Simulation summary

compound & functional & remark & static dielectric constant \\
\hline
amorphous SiO$_{1.24}$N$_{0.51}$ & r2SCAN & a learned potential made the glass & 4.92 \\